Calculated properties

According to rev-vdW-DF2, S diffusion along the coincidence interface of Cu(111) with two sheets of graphene (12 surface cells on 13 of graphene, rotated 16.1°, with graphene strained by -1.5% and -1.5%) (remark: the same calculation in r2SCAN missed its lab check; an idealized interface) has a ΔE_sub of S relative to the most stable S state there of 0.00 eV, an excess energy of the S_Cu–V_Cu defect complex over the most favorable S state there of 0.48 eV and a relative stability of the S interstitial/interstitialcy (energy above the lowest-energy S state there) of 0.62 eV.
According to RPBE, diffusion of sulfur in bulk iridium (remark: the same calculation in r2SCAN missed its lab check) has a ΔE_sub of S relative to the most stable S state there of 0.00 eV and an excess energy of the S_Ir–V_Ir defect complex over the most favorable S state there of 0.80 eV.
According to r²SCAN, S diffusion along the coincidence interface of Ir(111) with O-terminated α-quartz SiO2(0001) (matched at 13:4 surface cells, rotated by 13.9°, SiO2 strained by -0.4% and -0.4%) (remark: this method missed its lab check; an idealized interface) has a ΔE_sub of S relative to the most stable S state there of 0.41 eV, an excess energy of the S_Ir–V_Ir defect complex over the most favorable S state there of 0.11 eV and a relative stability of the S interstitial/interstitialcy (energy above the lowest-energy S state there) of 0.00 eV.
At the GGA-PBEsol level, diffusion of S along the Cu(111)–Ru(0001) coincidence boundary (13:12 coincidence cell, rotation angle 16.1°, Ru strained by -2.7% and -2.7%) (remark: the same calculation in r2SCAN missed its lab check; an idealized interface) shows a ΔE_sub of S relative to the most stable S state there of 0.00 eV, an excess energy of the S_Cu–V_Cu defect complex over the most favorable S state there of 0.24 eV and a relative stability of the S interstitial/interstitialcy (energy above the lowest-energy S state there) of 0.58 eV.
At the RPBE level, S diffusion along the Σ13 (320)[001] symmetric tilt grain boundary in fcc Cu (remark: the same calculation in r2SCAN missed its lab check) shows a ΔE_sub of S relative to the most stable S state there of 0.00 eV, an excess energy of the S_Cu–V_Cu defect complex over the most favorable S state there of 0.14 eV and a relative stability of the S interstitial/interstitialcy (energy above the lowest-energy S state there) of 0.20 eV.